Calculated properties

Calculations on NaCdSbS₃ [C2/c] with r2SCAN meta-GGA yield a mean Bader basin volume (Na) of 9.9 Å³, a mean Bader basin volume (Cd) of 18.0 Å³, a mean Bader basin volume (Sb) of 23.8 Å³ and a mean Bader basin volume (S) of 30.0 Å³. With r2SCAN meta-GGA, we obtain for intermetallic Sc₅ZrAl₃ [P6₃/mcm] a mean Bader basin volume (Sc) of 13.7 Å³, a mean Bader basin volume (Zr) of 21.3 Å³ and a mean Bader basin volume (Al) of 33.4 Å³.